Simulation summary

clean m-ZrO2(-111), surface Zr atom (bonded to 6 O, and to Br of the adsorbate; 1.1 Å below the adsorbate-free surface's top heavy atom) beside intact adsorbed HBr, adsorption density 0.75 nm⁻² by HSE06 ΔSCF on r2SCAN+rVV10 geometries (remark: its lab check passed, but had no case like this; its calibration, in a metal, may not carry over; at best metastable, as a reacted form is lower; less sure for a transition metal in a compound) → E_B(Zr 3d5/2) (adsorbate-free surface E_vac = 0, calibrated to one experimental line) 186.97 eV